Calculated properties

* Li3Bi in P63/mmc, neutral Li vacancy (11-fold site), 24-atom cell, Li-rich: PET-OMat-S (machine-learned potential) defect formation enthalpy ΔH_f 1.30 eV